Crystal; Space group; Case; Theory; Remark; ΔE_sub [eV]
La2Au3Ag; Fmmm; Hg substituting for Au (site 1 of 2), 1 in 18; SG4; doubtful: it includes the strain energy of another functional's geometry; 0.15